## hexagonal MoTe₂, gadolinium incorporated on the molybdenum sublattice
DD-RSH-CAM results
nearest-neighbor Gd-Te distance (charge state 0): 2.95 Å
off-center distance of the Gd dopant, charge state 0: 0.02 Å
nearest-neighbor Gd-Te distance (charge state -1): 2.94 Å
off-center distance of the Gd dopant, charge state -1: 0.05 Å
nearest-neighbor Gd-Te distance (charge state -2): 2.93 Å
off-center distance of the Gd dopant, charge state -2: 0.01 Å